Calculated properties

compound; space group; case; method; remark; result; experiment
LaNb2Fe9; C2/m; Hf substituting for Nb, 1 in 6; BEEF-vdW; -; "density of electronic states g(E) within roughly 0.4 eV on either side of the Fermi level 1.082 states/eV per atom; spin polarization ratio near the Fermi energy -18.11 %; total spin moment m_s of the cell 43.81 μ_B; largest atomic spin magnetic moment 2.221 μ_B"; -
hexagonal Lu3NiPd2Pb3; P-6; -; HSE; -; heat of formation -0.72 eV per atom; -
trigonal Cu2HfAs2; P-3m1; substitutional Si impurity at the As site, 1 of 18 replaced; HSE; -; substitution energy E_sub 0.74 eV; -
HfZr2Cu; P4/mmm; (110) surface, 8.9 Å film; optB88-vdW; doubtful: it includes the strain energy of another functional's geometry; surface formation energy 1.83 J/m2; -
Y2VIr3; R-3m; -; GGA-PBEsol; -; density of electronic states g(E) within roughly 0.4 eV on either side of the Fermi level 0.608 states/eV per atom; -
orthorhombic Cu2GeSe3; Imm2; (010) surface, 5.8 Å film; r²SCAN; -; surface formation energy 0.35 J/m2; -
orthorhombic AuAg2; Immm; (100) face, thickness t = 10.0 Å; r²SCAN+SOC; doubtful: it includes the strain energy of another functional's geometry; surface formation energy 1.10 J/m2; -
CaPtZnAl2; I4mm; -; SevenNet-l3i5 (machine-learned potential); -; lowest zone-center optical phonon frequency (negative if imaginary) 80.96 cm^-1; -
trigonal YCr2O6; P-31m; -; LDA; -; "density of electronic states g(E) within roughly 0.2 eV on either side of the Fermi level 0.369 states/eV per atom; spin polarization ratio near the Fermi energy 100 %; largest atomic spin magnetic moment 1.687 μ_B"; -
trigonal Rb3NaW2O8; P-3m1; substitutional Ta impurity at the W site, 1 of 6 replaced; GGA-PBEsol; -; "total spin moment m_s of the cell 1 μ_B; largest atomic spin magnetic moment 0.323 μ_B"; -
hexagonal-diamond germanium; P63/mmc; substitutional Br impurity, 1 of 48 replaced; r²SCAN; -; calculated E_LUMO − E_HOMO 0.000 eV; -
tetragonal TiPd4; I4/m; neutral vacancy on the Ti sublattice, 30-atom supercell, Pd-rich conditions; HSE; doubtful: it includes the strain energy of another functional's geometry; formation energy 0.47 eV; -
tetragonal BaFeRhAs2; I-4m2; -; HSE12; -; calculated band-gap energy 0.00 eV; -
tetragonal TiTa4W5; P4/mmm; (110) face, thickness t = 9.0 Å; GAM; -; work function Φ 4.66 eV; -
orthorhombic FePt3Ni4; Immm; (010) face, thickness t = 5.6 Å; r²SCAN+rVV10; -; work function Φ 5.19 eV; -
trigonal Pt2Al3; P-3m1; substitutional Sn impurity at the Al site (11-fold site), 1 of 27 replaced; BEEF-vdW; -; density of electronic states g(E) within roughly 0.4 eV on either side of the Fermi level 0.196 states/eV per atom; -
rhombohedral LaBiO3; R-3; -; vdW-DF-cx; -; heat of formation -2.44 eV per atom; -
tetragonal Ca2LaY; P4mm; (110) face, thickness t = 7.9 Å; r²SCAN+SOC; -; work function Φ 2.81 eV; -
monoclinic In3Ga2As4Sb; Cm; -; GGA-PBEsol; -; Debye temperature from elastic wave velocities 255.7 K; -
geikielite (MgTiO3); R-3; Na substituting for Ti, 1 in 8; PBEsol+SOC; -; "total spin moment m_s of the cell 3 μ_B; largest atomic spin magnetic moment 0.515 μ_B; maximum absolute local orbital moment 0.005 μ_B"; -
MnP-type rhodium monoarsenide; -; (100) face, thickness t = 8.4 Å; WC; -; calculated band-gap energy 0.00 eV; bulk RhAs (B31, Pnma): band gap = 0 eV (a metal, no gap)
ramsdellite-type titanium dioxide; -; substitutional Cr impurity at the Ti site, 1 of 8 replaced; r²SCAN; -; "total spin moment m_s of the cell 2 μ_B; largest atomic spin magnetic moment 1.744 μ_B"; -
triclinic Al4GaN3As2; P1; -; GGA-PBEsol; doubtful; electron effective mass 0.29 m_0; -
Ag3CuZn12; P4/mmm; -; HSE; -; density of electronic states g(E) within roughly 0.4 eV on either side of the Fermi level 0.243 states/eV per atom; -
LaSn; -; (001) film, about 13 Å thick, with barium in place of the outermost lanthanum; r²SCAN; -; density of electronic states g(E) within roughly 0.2 eV on either side of the Fermi level 0.857 states/eV per atom; -
hexagonal ditungsten trinitride; -; substitutional P impurity at the N site (3-fold site), 1 of 24 replaced; rVV10; -; density of electronic states g(E) within roughly 0.4 eV on either side of the Fermi level 0.371 states/eV per atom; -
tetragonal Y5CuIn4; P4/mmm; (110) face, thickness t = 4.9 Å; WC; -; work function Φ 2.64 eV; -
monoclinic IrPtGe2; P21/m; (010) face, thickness t = 7.4 Å; HISS; doubtful: it includes the strain energy of another functional's geometry; surface formation energy 1.86 J/m2; -
hexagonal SrCaPd4In2; P-6m2; neutral vacancy on the In sublattice, 32-atom supercell, referenced to the pure elements; HSE; doubtful: it includes the strain energy of another functional's geometry; formation energy 2.26 eV; -
hexagonal Ni3InSn2; P6/mmm; -; r²SCAN; -; "a 5.277 Å; lattice parameter c 4.229 Å"; -
4Hb-tantalum diselenide; -; substitutional vanadium impurity at the Ta site (site 2 of 2), doped with 25% vanadium; SCAN+rVV10; -; "density of electronic states g(E) within roughly 0.4 eV on either side of the Fermi level 0.455 states/eV per atom; largest atomic spin magnetic moment 1.297 μ_B"; -
Hf2VS4Te2; -; substitutional N impurity at the S site (next to 1 Hf and 2 V) in a sheet, 1 of 12 replaced; HSE; doubtful: this k-mesh is coarse for a metal; work function Φ 5.70 eV; -